- gas-phase addition MoO2(acac)2 + Si2H6 → MoO(SiH3O)(SiH3)(acac)2, acac: acetylacetonate: ωB97X-D3(BJ) net charge on the Mo atom in reactant 1 by Hirshfeld partitioning 0.93 e, length of the reacting Si–Si bond in the second reactant 2.33 Å, Si–Si Mayer BO (reacting bond of reactant 2) 0.95, partial atomic charge (Hirshfeld) on the reacting silicon of the second reactant 0.2 e